Calculated properties

Q: What does LAK on r2SCAN geometries give for an O atom (bonded to 1 In and 3 Ga; to 1 In and 2 Ga without the defect; 3.81 Å from the defect) at an O vacancy (charge +2; the missing O was bonded to 3 In and 1 Ga; nearest metals Ga at 2.3 Å, In at 2.3 Å, In at 2.4 Å, In at 2.7 Å and Ga at 2.9 Å) in a-In-Ga-O (cation ratio In:Ga = 1:2) (remark: such values missed their lab check; a learned potential made the glass; the sign means little, as η is near 1)?
A: The oxygen-17 quadrupolar coupling C_Q is 2.99 MHz.

Q: What does r²SCAN give for an O atom (bonded to 2 In, 1 Ga and 1 Zn; 3.14 Å from the defect) at an O vacancy holding two H (charge 0; as two H on metals; the missing O was bonded to 1 In, 1 Ga and 2 Zn; nearest metals Zn at 1.9 Å, Zn at 2.0 Å, In at 2.2 Å, Ga at 2.3 Å and Ga at 3.6 Å) in non-crystalline In–Ga–Zn oxide with [In]:[Ga]:[Zn] = 1:4:1 (remark: such values missed their lab check; a learned potential made the glass; includes a lasting rearrangement of the glass)?
A: The oxygen-17 quadrupolar coupling C_Q is -2.49 MHz and the EFG asymmetry parameter η is 0.34.

Task: estimate the LAK on r2SCAN geometries result for an O atom (bonded to 2 In and 2 Zn; 3.48 Å from the defect) at interstitial H (charge -1; as a hydroxyl; nearest metals Zn at 2.4 Å, Zn at 2.5 Å, Ga at 2.5 Å, In at 2.8 Å and Ga at 3.0 Å) in non-crystalline In–Ga–Zn oxide with [In]:[Ga]:[Zn] = 2:1:3 (remark: such values missed their lab check; a learned potential made the glass; metals trap two of the electrons, and in HSE06 such forms are almost never as stable as charge +1; includes a lasting rearrangement of the glass).
Answer: oxygen-17 quadrupolar coupling C_Q -3.63 MHz

Task: estimate the HSE06 on r2SCAN geometries result for an O atom (bonded to 4 In at 2.11 to 2.40 Å) in a-In-Zn-O (cation ratio In:Zn = 2:1) (defect-free, quenched sample 5) (remark: such values missed their lab check; a learned potential made the glass).
Answer: oxygen-17 quadrupolar coupling C_Q 3.04 MHz

Task: estimate the HSE06 on r2SCAN geometries result for an O atom (bonded to 2 In and 2 Zn at 1.89 to 2.13 Å) in a-In-Zn-O (cation ratio In:Zn = 1:2) (defect-free, quenched sample 7) (remark: such values missed their lab check; a learned potential made the glass).
Answer: oxygen-17 quadrupolar coupling C_Q 2.51 MHz

Q: What does LAK on r2SCAN geometries give for an O atom (bonded to 1 In and 2 Ga; 3.96 Å from the defect) at an O vacancy holding one H (charge -1; as H on metal; the missing O was bonded to 2 In and 2 Ga; nearest metals In at 1.6 Å, In at 2.1 Å, Ga at 2.2 Å, Ga at 2.3 Å and Zn at 3.4 Å) in non-crystalline In–Ga–Zn oxide with [In]:[Ga]:[Zn] = 2:3:1 (remark: such values missed their lab check; a learned potential made the glass; metals trap two of the electrons, and in HSE06 such forms are almost never as stable as charge +1)?
A: The oxygen-17 quadrupolar coupling C_Q is 4.58 MHz.

Task: estimate the r²SCAN result for an O atom (bonded to 1 In and 3 Zn; 3.36 Å from the defect) at interstitial H (charge +1; as a hydroxyl; nearest metals Zn at 2.3 Å, Zn at 2.3 Å, Zn at 2.6 Å, In at 2.6 Å and In at 2.8 Å) in a-In-Zn-O (cation ratio In:Zn = 1:1) (remark: such values missed their lab check; a learned potential made the glass).
Answer: oxygen-17 quadrupolar coupling C_Q -1.94 MHz and EFG asymmetry parameter η 0.86

Task: estimate the r²SCAN result for an O atom (bonded to 3 In and 1 Zn at 1.99 to 2.37 Å) in non-crystalline In–Ga–Zn oxide with [In]:[Ga]:[Zn] = 3:1:1 (defect-free, quenched sample 5) (remark: such values missed their lab check; a learned potential made the glass).
Answer: oxygen-17 quadrupolar coupling C_Q -2.72 MHz and EFG asymmetry parameter η 0.37

Q: What does LAK on r2SCAN geometries give for an O atom (bonded to 3 Ga; to 4 Ga without the defect; 2.90 Å from the defect) at an O vacancy (charge +2; the missing O was bonded to 4 Ga; nearest metals Ga at 2.0 Å, Ga at 2.1 Å, Ga at 2.5 Å, Ga at 2.7 Å and Ga at 3.1 Å) in amorphous Ga2O3 (remark: such values missed their lab check; a learned potential made the glass)?
A: The oxygen-17 quadrupolar coupling C_Q is 5.10 MHz.

Task: estimate the r²SCAN result for an O atom (bonded to 1 In and 2 Ga; to 1 In and 3 Ga without the defect; 2.75 Å from the defect) at an O vacancy holding one H (charge -1; as H on metal; the missing O was bonded to 1 In and 2 Ga; nearest metals Ga at 1.7 Å, In at 1.9 Å, Ga at 2.1 Å, Ga at 3.1 Å and Ga at 3.6 Å) in a-In-Ga-O (cation ratio In:Ga = 1:5) (remark: such values missed their lab check; a learned potential made the glass; metals trap two of the electrons, and in HSE06 such forms are almost never as stable as charge +1).
Answer: oxygen-17 quadrupolar coupling C_Q 4.39 MHz and EFG asymmetry parameter η 0.30

Task: estimate the LAK on r2SCAN geometries result for an O atom (bonded to 4 Zn; 3.31 Å from the defect) at an O vacancy (charge 0; the missing O was bonded to 1 In and 3 Zn; nearest metals In at 2.1 Å, Zn at 2.2 Å, Zn at 2.5 Å, Zn at 2.7 Å and Zn at 3.1 Å) in a-In-Zn-O (cation ratio In:Zn = 1:5) (remark: such values missed their lab check; a learned potential made the glass; it may ionize in a larger cell; the sign means little, as η is near 1).
Answer: oxygen-17 quadrupolar coupling C_Q -2.45 MHz

Q: What does r²SCAN give for an O atom (bonded to 3 In and 1 Ga at 2.10 to 2.29 Å) in a-In-Ga-O (cation ratio In:Ga = 2:1) (defect-free, quenched sample 5) (remark: such values missed their lab check; a learned potential made the glass; the sign means little, as η is near 1)?
A: The oxygen-17 quadrupolar coupling C_Q is -1.93 MHz and the EFG asymmetry parameter η is 0.94.

Task: estimate the HSE06 on r2SCAN geometries result for an O atom (bonded to 4 In; 3.15 Å from the defect) at interstitial H (charge -1; as H on metal; nearest metals In at 1.8 Å, In at 2.3 Å, In at 2.4 Å, In at 3.6 Å and In at 3.7 Å) in a-In-Zn-O (cation ratio In:Zn = 5:1) (remark: such values missed their lab check; a learned potential made the glass; usually not the lowest form at this charge; includes a lasting rearrangement of the glass).
Answer: oxygen-17 quadrupolar coupling C_Q 1.15 MHz

Q: What does LAK on r2SCAN geometries give for an O atom (bonded to 3 Ga; 3.58 Å from the defect) at an O vacancy (charge +2; the missing O was bonded to 1 In, 1 Ga and 1 Zn; nearest metals Zn at 2.5 Å, In at 2.8 Å, Ga at 2.9 Å, Ga at 3.2 Å and Zn at 3.3 Å) in non-crystalline In–Ga–Zn oxide with [In]:[Ga]:[Zn] = 1:2:1 (remark: such values missed their lab check; a learned potential made the glass)?
A: The oxygen-17 quadrupolar coupling C_Q is 4.80 MHz.

Task: estimate the r²SCAN result for an O atom (bonded to 1 Ga and 2 Zn at 1.82 to 1.96 Å) in amorphous In-Ga-Zn oxide (In:Ga:Zn = 1:1:4) (defect-free, quenched sample 6) (remark: such values missed their lab check; a learned potential made the glass).
Answer: oxygen-17 quadrupolar coupling C_Q 4.39 MHz and EFG asymmetry parameter η 0.54

Task: estimate the HSE06 on r2SCAN geometries result for an O atom (bonded to 3 In and 1 Zn; 3.05 Å from the defect) at interstitial H (charge -1; as a hydroxyl; nearest metals Zn at 2.4 Å, Zn at 2.5 Å, In at 2.7 Å, In at 3.0 Å and Zn at 3.1 Å) in non-crystalline In–Ga–Zn oxide with [In]:[Ga]:[Zn] = 5:1:3 (remark: such values missed their lab check; a learned potential made the glass; it may ionize in a larger cell; metals trap two of the electrons, and in HSE06 such forms are almost never as stable as charge +1; the sign means little, as η is near 1).
Answer: oxygen-17 quadrupolar coupling C_Q 2.26 MHz